First-principles data

amorphous In-Ga oxide (In:Ga = 1:5), O atom (bonded to 3 Ga at 1.85 to 1.97 Å), defect-free, quenched sample 5 by HSE06 on r2SCAN geometries (remark: such values missed their lab check; a learned potential made the glass; the sign means little, as η is near 1) => quadrupole coupling C_Q of ¹⁷O -4.70 MHz
O-covered W(110) (14.2 O nm⁻², added to the bare surface), one impact of a neutral 15 eV Ar atom, incident along the normal, on a line that passes 1.43 Å from O 1.2 Å above the top and 1.75 Å from O 1.2 Å above the top, slab at 0 K, depths below the host's highest atom, negative above it by r2SCAN molecular dynamics (remark: one trajectory, not a mean) => depth of the projectile (at 64.6 fs) -2.19 Å, depth of the projectile (at 77.4 fs) -2.84 Å, depth of the projectile (at 89.4 fs) -3.48 Å, depth of the projectile (at 101.3 fs) -4.12 Å, depth of the projectile (at 113.1 fs) -4.76 Å
O vacancy with 2 N in place of 2 O beside it near the interface of orthorhombic Hf0.5Zr0.5O2(100) on amorphous Al2O3, 0.0 Å into the amorphous Al2O3 from interface 1 by TASK (remark: one site in one model; a metastable level in HSE06; involves a charge at which two N have bonded as N2 or its anion; the defect moves or rebonds away from this site; a nearby site is lower; a lower state of another sort isn't counted; includes a wider rearrangement of the stack; its depth differs with its charge; the same calculation in HSE06 missed its lab check) => transition level above valence band of orthorhombic Hf0.5Zr0.5O2 (+6/+5) 2.22 eV
(2×1)-reconstructed Si(100) surface with each dimer atom capped by a single F, etch step Br2(g) → Br (on a further Si) + Br (on a further Si), with the surface's Si-Si parted (the first reaction of Br2 near the Si-Si back bond of (*Si)SiF3; once the site has reacted with 2 F2), 1.18 nm² cell by r2SCAN+rVV10 (remark: so low a frequency is only rough) => lower bound on the transition state's imaginary frequency 41 cm-1
cyclo[C(CH₂O)CHCHCHCH](ads) on Ir(100) by rev-vdW-DF2 (remark: this method missed its lab check) => formation energy (against H2O(g), CH4(g) and H2(g)) 4.04 eV
Al on Si's site with added H near the interface of nitrided SiO2 on the polar faces of 4H-SiC, 0.5 Å into the 4H-SiC from interface 1, the Si face, (0001), of 4H-SiC against nitrided SiO2 by DFT-HSE06 (remark: one site in one model; not checked against measurements) => binding energy (positive if bound) relative to a free H atom (charge -1 before and after) 1.81 eV, binding energy (positive if bound) relative to a free H atom (Fermi level at the CBM of 4H-SiC) 3.21 eV
reaction of Si(OH)₃-NHSi(OH)₃ (Si3N4 cluster model) with two HF in water to break the Si–N bond, 3 further explicit waters, etchant at 1 mol/L, its parts already together, associative path by B3LYP-D4/C-PCM (remark: this method missed its lab check; ωB97M-V's Si-N barriers are far below those from measured etch rates) => Gibbs energy rise at 25 °C (between the two points that set ωB97M-V's barrier) 38.0 kJ/mol
amorphous gallium zinc oxide with an atomic Ga:Zn ratio of 5:1, O atom (bonded to 3 Ga; 2.90 Å from the defect) at interstitial H (charge -1; as H on metal; nearest metals Ga at 1.6 Å, Ga at 2.3 Å, Ga at 2.8 Å, Ga at 2.9 Å and Zn at 3.0 Å) by DFT-r2SCAN (remark: such values missed their lab check; a learned potential made the glass; usually not the lowest form at this charge) => quadrupole coupling C_Q of ¹⁷O 6.09 MHz, field-gradient asymmetry η 0.41
bare Co(0001), surface Co atom (bonded to H and 9 Co, and to Ge of the adsorbate; 0.1 Å above the adsorbate-free surface's top heavy atom; one of 2 alike) beside the adsorbed product of the step GeH4 → GeH3* + H*, coverage 1.19 per nm² by r2SCAN ΔSCF on r2SCAN+rVV10 geometries (remark: its lab check passed, but had no case like this; the product may have lower forms; about the mean of a spin-split line) => core-level Co 2p3/2 binding-energy shift (relative to the substrate's own line) -0.02 eV, initial-state part of the Co 2p3/2 shift (relative to the substrate's own line) -0.18 eV, final-state (screening) part of the Co 2p3/2 shift (relative to the substrate's own line) 0.16 eV
reaction Si(OH)₂(OSiH₃)(CH₂NH₂) + H₂O → Si(OH)₃(CH₂NH₂) + SiH₃(OH) in aqueous solution, undissociated molecules at 1 mol/L in pure water, no explicit solvent by ωB97M-V/C-PCM//B3LYP-D4 (remark: checked against only a few measurements) => Gibbs energy of reaction at 25 °C 7.7 kJ/mol
cubic diamond (carbon), (V_C + Mg_C) complex, in its lowest form at each charge by DFT-HSE06 (remark: the spin is unsure) => relaxation volume (charge 0) 6.1 Å³, slope of the formation energy with tensile biaxial strain in the (001) plane (charge 0) -315 meV/%, slope of the formation energy with tensile strain under uniaxial stress along [110] (charge 0, minimum over orientations) -190 meV/%, slope of the formation energy with tensile strain under uniaxial stress along [110] (charge 0, maximum over orientations) -122 meV/%
CuAu-type In₀.₅Ga₀.₅As, (C_As + C_As) complex, an ordered alloy, in its lowest form at each charge by DFT-HSE06 (remark: the pair may not be bound; not checked against measurements) => transition level above valence band (+2/-2) 0.48 eV, pressure coefficient of the transition level's height above the valence band (+2/-2) -83 meV/GPa, pressure coefficient of the transition level's depth below the conduction band (+2/-2) 187 meV/GPa
tetragonal zirconium trialuminide (I4/mmm), (V_Zr + Oᵢ) complex, D023 structure by DFT-r2SCAN => relaxation volume (200-site supercell) 0.6 Å³, distance from the defect atom to the nearest Al atom 1.81 Å, distance from the O defect atom to the center of the vacant site 1.75 Å, Bader charge of the O defect atom -1.85 e
zinc blende ZnSe (F-43m), Re_Zn by DFT-HSE06 => highest stable charge 2 e, lowest stable charge 0.00 e
cubic gallium monoarsenide (F-43m), Sn_Ga at the perfect screw dislocation, Burgers vector 1/2⟨110⟩, line along ⟨110⟩, core structure: glide set, reconstructed with a double period, one defect per 16.0 Å of line by DFT-r2SCAN (remark: this method missed its lab check in Si) => binding energy to the dislocation (positive if they attract, charge +1) 0.47 eV
(101) surface of α-cristobalite SiO₂ with a single-silanol density of 4.9 nm⁻², C atom (in C7H9Mn; bonded to 2 H and 2 C) of the adsorbed product of the step O-H* + Mn(EtCp)2 → O-Mn(EtCp)* + EtCpH, coverage 0.61 per nm² by HSE06 ΔSCF on r2SCAN+rVV10 geometries (remark: its lab check passed, but had no case like this; the product may have lower forms) => core-level C 1s binding energy (from the vacuum level of the adsorbate-free surface, calibrated to one measured line) 290.08 eV
a single N adatom on Pt(100) by RPBE (remark: not checked against measurements) => adsorption energy from the free atom (negative if bound) -4.359 eV
monoclinic zirconium(IV) oxide (P2₁/c), (Sr_Zr + N_O) complex, charge +2, spin 1/2, on the O site with 3 Zr at a mean 2.09 Å, about C1 symmetry, nucleus: O with 1 N at 1.36 Å and 3 Zr at 2.26 to 2.42 Å, 1.36 Å from the atom with the most spin by r2SCAN on HSE06 geometries (remark: in a test radical the isotropic part was over 25% off the all-electron value) => isotropic ¹⁷O hyperfine coupling a -21.1 MHz, axial ¹⁷O hyperfine coupling b (A∥ = a + 2b) -22.2 MHz
pristine (101) facet of anatase TiO₂, O atom (bonded to H and C, and to Ti of the surface) of intact adsorbed EtOH, coverage 0.86 per nm² by PBEsol ΔSCF on r2SCAN+rVV10 geometries (remark: not checked against measurements) => core-level O 1s binding-energy shift (relative to O bonded to H and C in gaseous EtOH) -0.02 eV
NiSi2 (Fm-3m), Al migration by the vacancy mechanism, on Si's site, paired with a vacancy of Si by DFT-r2SCAN (remark: not checked against measurements; an upper bound; activation energies built on it missed their lab check) => migration barrier (in all three dimensions) 1.42 eV, top of the highest hop in which the guest moves (above the lowest guest-vacancy pair) 1.20 eV
SiO₂ on (001) silicon (model 2), Si dangling bond (backed by three Si, a centre of the Pb family) with added H near the interface, 1.3 Å into the Si from interface 2 by DFT-HSE06 (remark: one site in one model; shallow levels aren't counted; a lower structure may be missing) => stable charge across the gap of Si 0.00 e
theta-aluminum(III) oxide (C2/m), (Mg_Al + Hf_Al) complex, charge -1, spin 1/2, on the Al site with 6 O at a mean 1.93 Å and the Al site with 6 O at a mean 1.93 Å, about C1 symmetry, nucleus: Al with 4 O at 1.75 to 1.80 Å, 3.01 Å from the atom with the most spin by DFT-HSE06 => quadrupole coupling eQVzz/h of ²⁷Al -5.63 MHz, field-gradient asymmetry η 0.78, net spin on the atom (in its Voronoi cell) 0.093 electrons, net s spin on the atom (in its PAW sphere) 0.002 electrons, net p spin on the atom (in its PAW sphere) 0.010 electrons, net d spin on the atom (in its PAW sphere) 0.011 electrons
gas-phase conversion of Mo(NH₂)Cl₄ to Mo(NH₂)₂Cl₃ via protonolysis by NH₃ with release of HCl by r2SCAN-D4//ωB97X-D3(BJ) (remark: the same calculation in ωB97M-V missed its lab check on activation energies; the saddle lies below the separated products) => activation enthalpy at 298 K (from separated reactants, doublet path) 21.3 kJ/mol
free-standing 2H-phase WSe₂ monolayer with one Se atom replaced by SH by dielectric-dependent range-separated hybrid r2SCAN (remark: a charge is only barely stable; such values missed their lab check) => transition level above valence band (0/-1) 2.46 eV, transition level below conduction band (0/-1) 0.12 eV, transition level relative to the vacuum level (0/-1) -3.31 eV
monoclinic HfO2 (P21/c), S on O's site next to Sr on Hf's site, charge -1, spin 1/2, on the O site with 3 Hf at a mean 2.08 Å, about C1 symmetry, nucleus: Hf with 6 O at 2.02 to 2.21 Å and 1 S at 2.49 Å, 2.49 Å from the atom with the most spin by PBEsol on HSE06 geometries (remark: this charge is never the stable one; the isotropic part lacks core polarization) => isotropic ¹⁷⁷Hf hyperfine coupling a -9.66 MHz, axial ¹⁷⁷Hf hyperfine coupling b (A∥ = a + 2b) -0.47 MHz
α-quartz germanium(IV) oxide, Mg_Ge, net spin 4 μB at charge +2 and 3 μB at charge +1, in a metastable form at charge +2 and +1 by HISS (remark: the same atoms are lower as another defect; such values missed their lab check) => vertical emission energy if radiative (electron capture at charge +2) 4.28 eV, vertical photoionization energy (hole release from charge +2) 2.63 eV
bare β-Ga2O3(010), ordered monolayer of the amine C4H11N (R-NH2 → RNH2*, R = butyl), 4.37 molecules per nm², 3 per cell by BEEF-vdW on rev-vdW-DF2 geometries (remark: this kind of calculation missed its lab check; such changes were mostly too negative; includes a rearrangement of the surface) => change in work function on coating (the step in the vacuum level, with no band bending) -2.44 eV
hexagonal hafnium metal (P6₃/mmc), Ag_Hf at the (0001) I2 stacking fault by RPBE on r2SCAN geometries (remark: not checked against measurements) => segregation energy (on the site nearest the fault plane, negative if bound) -0.239 eV
amorphous In-Ga-Zn oxide (In:Ga:Zn = 5:1:3), O atom (bonded to 2 In and 2 Zn; 3.43 Å from the defect) at an O vacancy holding one H (charge -1; as H on metal; the missing O was bonded to 2 In and 2 Zn; nearest metals Zn at 1.7 Å, Zn at 2.0 Å, In at 2.3 Å, In at 2.4 Å and Ga at 3.5 Å) by LAK on r2SCAN geometries (remark: such values missed their lab check; a learned potential made the glass; it may ionize in a larger cell; metals trap two of the electrons, and in HSE06 such forms are almost never as stable as charge +1) => quadrupole coupling C_Q of ¹⁷O 1.32 MHz
aqueous conversion of [Y(C2H5O7P2)(H2O)6] (square antiprismatic, singlet, ligand bound by 2 phosphoryl O, protonated at alcohol O and phosphoryl O) to [Y(C2H5O7P2)(H2O)5] (dodecahedral, singlet, ligand bound by 3 phosphoryl O, protonated at alcohol O and phosphoryl O), balanced by liquid water; ligand, in any protonation state: 1-hydroxyethane-1,1-diphosphonate by LC-ωPBE-D3(BJ)/SMD//B3LYP-D4 with no outer waters (remark: not checked against measurements) => standard Gibbs energy change at 25 °C -8.5 kJ/mol
oxygen vacancy near the a-La₂O₃/a-SiO₂ interface, 6.1 Å into the amorphous La2O3 from interface 1, at a site bonded to 4 La, Fermi level at the VBM of amorphous La2O3, against O2 molecules by DFT-HSE06 (remark: one site in one model; a nearby site is lower; a lower state of another sort isn't counted; a lower structure may be missing; not checked against measurements) => formation energy (charge +2) -1.15 eV
AlH(CH₃)₂ on I-precovered (7.3 nm⁻²) Al-terminated γ-TiAl(110), 1.37 nm² cell by r2SCAN+rVV10//rev-vdW-DF2 (remark: the layer has a lower arrangement that the search missed; the search may have missed a lower arrangement of the layer; may include a further rebuilding of the surface; the slab's lower magnetic state isn't used; a rough estimate, and no saddle; the path's top lies elsewhere) => energy to press the molecule through the layer, relative to the gas 0.20 eV